At the RPBE//rev-vdW-DF2 level, the reaction Ir(hfac)(CO)2* → Ir(CF3C(O)CC(CF3)O)(CO)2* + H* on Ir(111) (hfac: hexafluoroacetylacetonate) shows an intrinsic activation energy of the surface step, from the adsorbed reactant of 1.00 eV and a transition-state energy relative to the gas-phase reactant of 0.93 eV.
According to HSE06 on r2SCAN geometries, an In atom (bonded to 5 O; 3.95 Å from the defect) at interstitial H (charge +1; as a hydroxyl; nearest metals Ga at 2.4 Å, Ga at 2.5 Å, Ga at 2.5 Å, Ga at 2.6 Å and Zn at 2.8 Å) in amorphous InGaZnO4 of low density (5.24 g/cm³) (remark: such values missed their lab check, which had only other elements; a learned potential made the glass) has a ¹¹⁵In quadrupolar coupling constant C_Q of -212 MHz.
At the r2SCAN level, wurtzite GaN co-doped with Mg (25% of cation sites) and Zr (25% of cation sites) (zero external stress, random alloy modelled by one Ga24Mg12Zr12N48 SQS) (remark: not checked against measurements) shows a longitudinal wave velocity along the c axis at constant electric displacement of 6.62 km/s.
At the ωB97M-V//ωB97X-D3(BJ) level, the dissociation of an isolated CFBrI2 molecule into CBrI2 and F⁻ upon capture of a free electron (remark: not checked against measurements) shows a thermochemical reaction threshold ΔE(0 K) of 1.02 eV.
According to PBEsol, an Ag monomer on Ag(111) (non-reacted adsorption configuration) (remark: the same calculation in r2SCAN+rVV10 missed its lab check) has a binding energy relative to the free atom (positive = bound) of 2.34 eV.
According to r2SCAN+rVV10, a slab model of the orthorhombic Pca21 HfO2 (011) surface (free-standing, 4 cation layers) (P ∥ c, F⁻(ads) on the P+ face and substitutional F_O on the P− face, 1 of each per 37 Å² cell) (remark: not checked against measurements) has an average nearest-neighbour bond length in cation plane 1 starting from the polarisation's positive face of 2.067 angstrom, an average nearest-neighbour bond length in cation plane 2 starting from the polarisation's positive face of 2.124 angstrom, an average nearest-neighbour bond length in cation plane 3 starting from the polarisation's positive face of 2.128 angstrom and an average nearest-neighbour bond length in cation plane 4 starting from the polarisation's positive face of 2.070 angstrom.
At the r2SCAN+rVV10 level, SiH2Cl2 adsorbed on bare Ta(110) (coverage 0.81 per nm², reacted: split into SiH (on Ta), H (on Ta) and 2 × Cl (on Ta), 1 Si-H and 2 Si-Cl bonds opened) shows a non-local van der Waals contribution to the adsorption energy of -0.53 eV.
At the RPBE//r2SCAN+rVV10 level, the etch step (*Si)2SiCl2 → the surface without it + SiCl2(g) (SiCl2 leaving; once the site has reacted with 1 Cl2) on Si(100)-(2×1) surface with every surface dimer terminated by one Cl per atom (1.18 nm² slab cell) (remark: r2SCAN+rVV10 missed its lab check on barriers; includes the strain of a crowded layer) shows an activation energy Ea of 0.53 eV, an Ea,rev (from the adsorbed products) of 0.63 eV and an effective activation energy Ea,eff (largest uphill climb from any state to a later one, desorption included) of 0.53 eV.
At the HSE06 on r2SCAN geometries level, a Ga atom (bonded to 5 O; 2.61 Å from the defect) at an O vacancy holding two H (charge +2; as one H on metal and a hydroxyl; the missing O was bonded to 3 Ga; nearest metals Ga at 2.0 Å, Ga at 2.2 Å, Ga at 2.6 Å, Ga at 3.2 Å and Ga at 3.4 Å) in amorphous In-Ga oxide (In:Ga = 1:5) (remark: such values missed their lab check; a learned potential made the glass) shows a C_Q(⁷¹Ga) of 21.5 MHz.
According to r2SCAN+rVV10, wurtzite ZnO with uncompensated vacancies on 6.25% of the O sites (stress-free, Zn48O45 cell) has a cell volume normalized per cation site of 22.68 Å³, a unit-cell c/a ratio of 1.608 and an average internal parameter u of 0.3827.
According to optB88-vdW//rev-vdW-DF2, the reaction Ru(C2H5)Cp(CO)2* + O* → Ru(C2H5)Cp(CO)* + CO2* on Ru(0001) (remark: the same calculation in rev-vdW-DF2 missed its lab check; the saddle is only one stage's, and another may be higher; DFT didn't follow the whole path) has an energy barrier measured from the isolated adsorbed reactants of 1.53 eV.
At the rev-vdW-DF2 level, Al(CH3CH(CH3)O)I2 adsorbed on Al-terminated γ-TiAl(110) (remark: some starts fell apart, so it may be short-lived) shows a minimum bond length from adsorbed-species aluminum to surface titanium of 2.69 angstrom, a shortest bond from adsorbate Al to surface Al of 2.74 angstrom, a minimum bond length from adsorbed-species oxygen to surface aluminum of 1.88 angstrom, a minimum bond length from adsorbed-species iodine to surface aluminum of 2.93 angstrom, an adsorbate C–C bond length of 1.52 angstrom and an Al-O bond length of the adsorbed species of 1.86 angstrom.
At the HSE06 level, Ge on Al's site in wurtzite AlN in P63mc (in its lowest form at each charge) (remark: not checked against measurements) shows a defect relaxation volume in charge state +1 at EF = E_VBM of 0.6 Å³, a V_rel (q = +1, EF = CBM) of 7.6 Å³, a dE_f/dε_∥ ((001) biaxial strain, tension positive, charge state +1, EF = E_VBM) of 102 meV/% and a first derivative of the defect formation energy with respect to tensile strain, [100] uniaxial stress, q = +1, Fermi level pinned at the top of the valence band of 36 meV/%.
At the transition-state theory on r2SCAN+rVV10 level, the reaction Ru(dmbd)(CO)3 → Ru(CO)3* + dmbd* (Ru(dmbd)(CO)3 = tricarbonyl(2,3-dimethylbutadiene)ruthenium) on clean TiN (100) facet (10 Pa gas pressure, 1.16 nm² cell) (remark: this method missed its lab check on sticking probabilities; from a constrained structure, not a true saddle; with estimated vibrations) shows an Arrhenius activation energy Ea with the adsorbed state as initial state, T = 250 °C of 0.72 eV, a log10(A / s⁻¹) for the reaction from the adsorbed state at 250 °C of 13.1, a base-10 logarithm of the unimolecular rate constant from the adsorbed state in s⁻¹ at 250 °C of 6.2, a base-10 logarithm of the reverse rate coefficient in s⁻¹ at 250 °C of -4.1 and a log10 of the reaction probability per surface collision at 250 °C of 0.0.
At the RPBE level, the Al vacancy on Al-terminated D023 Al3Zr(001) (ideal cut, lowest-energy termination) (remark: not checked against measurements; this ideal face wouldn't be stable in equilibrium) shows an effective formation energy with chemical potentials set by the stoichiometric bulk crystal at 300 °C of 0.32 eV.
According to a collision-limit estimate on ωB97M(2)//PBE0-D3(BJ), the gas-phase reaction TeHBr → TeH + Br (remark: not checked against measurements; spin-orbit coupling is treated only roughly) has an upper bound on log10(k∞/s⁻¹) at 200 °C of -7.0, an upper bound on log10(k∞/s⁻¹) at 300 °C of -3.2 and an upper bound on log10(k∞/s⁻¹) at 400 °C of -0.5.
At the B2GP-PLYP-D3(BJ)//ωB97X-D3(BJ) level, gaseous Si(NHMe) (name: (methylamido)silicon) (remark: not checked against measurements) shows an IP_vert of 6.64 eV and an ionization energy (adiabatic) of 6.58 eV.
At the PBEsol on r2SCAN geometries level, a vacancy of Ta in amorphous Ta39Al14N47 (mean over sites) (remark: not checked against measurements; a learned potential made the glass; sites were chosen for an easy hop of the host's atom) shows a formation energy referenced to bulk Ta of 2.95 eV.
According to r2SCAN-D4/SMD//B3LYP-D4, the aqueous cleavage of the Si-Cl bond of SiCl3-Cl by HF (3 further explicit waters, etchant at 1 mol/L, associative path) (remark: this method missed its lab check) has a ΔG‡ at 25 °C (maximum rise in G from the reactants or any prior minimum) of 53.9 kJ mol⁻¹ and a log10 of the pseudo-first-order Eyring rate constant per bond in s⁻¹ at 25 °C and 1 mol/L etchant of 3.3.
At the r2SCAN-D4//ωB97X-D3(BJ) level, gaseous IrO2(OH) (name: hydroxodioxoiridium) (remark: not checked against measurements; the double hybrid and the other functionals disagree) shows an IP_vert of 10.36 eV and an ionization energy (adiabatic) of 10.00 eV.
According to B2GP-PLYP-D3(BJ)//ωB97X-D3(BJ), the gas-phase dissociative ionization e⁻ + Ge(NMe2)2 → Ge(NMe2) + NMe2⁺ + 2 e⁻ (remark: not checked against measurements; a ground state's spin is unsure; the ion is taken intact, though it has a lower isomer) has a thermochemical reaction threshold ΔE(0 K) of 11.74 eV.
According to HSE06, Gd on Si's site in 4H-SiC in P63mc (on the 2a site with 4 C neighbours at a mean 1.88 Å) has a distance between Gd and its nearest neighbor C in the +1 charge state of 2.24 angstrom, a Gd displacement from the ideal lattice site, charge state +1 of 0.24 angstrom, a distance between Gd and its nearest neighbor C in the 0 charge state of 2.23 angstrom, a Gd displacement from the ideal lattice site, charge state 0 of 0.18 angstrom, a distance between Gd and its nearest neighbor C in the -1 charge state of 2.23 angstrom and a Gd displacement from the ideal lattice site, charge state -1 of 0.07 angstrom.
At the ωB97M-V//r2SCAN+rVV10 level, the reaction N-H* + SiMe2(NMe2)2 → N-SiMe2(NMe2)* + HNMe2 (SiMe2(NMe2)2 = bis(dimethylamino)dimethylsilane) on a-Si3N4 with 4.3 NH2/nm² and 4.3 NH/nm² (in-plane cell area 1.16 nm²) (remark: r2SCAN+rVV10 missed its lab check on barriers; its edge-sharing tetrahedra may be unusually reactive; one patch of a glass that a learned potential made; the slab has a lower form) shows a reaction barrier from the adsorbed state of 1.49 eV and a transition-state energy referenced to the reactants at infinite separation of 0.62 eV.
According to HSE06, O adatom on freestanding monolayer 1T-HfSe2 (remark: the same atoms are lower as another defect; such sites, shapes and spins missed their lab check) has a height of oxygen above the surface atomic plane of the 2D layer (charge state -2) of 1.30 angstrom and a net atomic charge of O from Bader analysis, charge state -2 of -1.06 e.